Calculated properties

We ran HSE on the (110) surface of La2AuGe [P4/mmm] (5.1 Å thin film) and found that its work function is 3.03 eV. When the (110) surface of Hf2ZnIn [P4/mmm] (6.4 Å thin film) is calculated with GGA-PBEsol, the work function is 3.88 eV. We ran OFR2 on the (110) surface of Au4Ag4Sn [I4/mmm] (18.9 Å thin film) and found that its work function is 4.47 eV. We ran r²SCAN+rVV10 on the (100) surface of Nb8Mn [I4/mmm] (14.5 Å thin film) and found that its work function is 3.85 eV. We ran r²SCAN on the (100) surface of Y4CoAg [C2/c] (8.1 Å film) (remark: doubtful: the cells may differ in a second way, such as a distortion that only some of them made, so their differences needn't come from the stated change) and found that its work function is 3.15 eV. We ran GGA-PBEsol on the (10-10) surface of Y2Ni3Cu [P63/mmc] (4.4 Å thin film) and found that its work function is 3.26 eV. We ran r²SCAN on the (010) surface of La2AgCu [Pmn21] (15.0 Å film) and found that its work function is 2.39 eV. We ran r²SCAN on the (11-20) surface of SrAgIn2 [R-3m] (4.7 Å thin film) and found that its work function is 3.64 eV.